1. scheelite-type calcium molybdate, Si_O defect, 1 in 16: HSE03 theoretical HOMO-LUMO energy gap ΔE_HL 1.290 eV, total spin moment per cell 0.000 μB, maximum local spin moment 0.494 μB
2. CaRbBrI2 (space group P21/m), S_Br defect, 1 in 6: DFT-r2SCAN theoretical maximum bandgap in the neighbourhood of the Fermi energy 2.740 eV, theoretical HOMO-LUMO energy gap ΔE_HL 0.983 eV